DFT results

r2SCAN+rVV10 predicts that t-phase ZrO2 (P42/nmc) with 12.5% Al (cation-site basis) and 3.12% compensating O vacancies (O-site basis) (stress-free, one quasi-random Zr28Al4O62 cell) (remark: not checked against measurements; the tetragonal cell is distorted, and is tetragonal only on average) has an isotropic aggregate bulk modulus, (KV + KR)/2 of 205 GPa and a Hill shear modulus, GH of 84 GPa.

harmonic transition-state theory on optB88-vdW//rev-vdW-DF2 predicts that the reaction Ta(N(CH3)2)* → Ta(CH3NCH2)* + H* on N-terminated ε-TaN(10-11) (remark: the same calculation in rev-vdW-DF2 missed its lab check on barriers; the barrier may be too low, as DFT didn't follow the whole path) has a base-10 logarithm of the forward reaction rate constant in s⁻¹ at 200 °C of 7.9, a base-10 logarithm of the forward reaction rate constant in s⁻¹ at 300 °C of 8.7, a base-10 logarithm of the forward reaction rate constant in s⁻¹ at 400 °C of 9.3 and a log10 of the site-normalized backward rate constant in s⁻¹ at unit coverages, 300 °C of 0.0.

r2SCAN meta-GGA predicts that polar orthorhombic (Pca21) ZrO2 with Mn on 6.25% of the cation sites and compensating vacancies on 3.12% of the O sites (stress-free, one quasi-random Zr30Mn2O62 cell, uniform polarization reversal through the tetragonal structure) (remark: not checked against measurements) has an end-point energy difference of the switching path (final minus initial) at fixed dopant arrangement of 17.9 meV per formula unit and a Ps = ΔP/2 along the c axis of 43.4 μC/cm².

r2SCAN on r2SCAN+rVV10 geometries gives a surface Co atom (bonded to 9 Co, and to C of the adsorbate; 0.1 Å above the adsorbate-free surface's top heavy atom; one of 6 alike) beside reacted InMe3 (split into CH3In (on Co) and 2 × CH3 (on Co)) on adsorbate-free Co (0001) facet (coverage 1.19 per nm²) (remark: other products may be lower) an atoms-in-molecules (AIM) charge on Co in the ground state of 0.12 e, a Co Bader charge (core-hole state, incl. hole charge) of 0.00 e, a ground-state spin moment localized on Co of 1.83 μ_B and a local spin moment of Co in the presence of the core hole of 0.48 μ_B.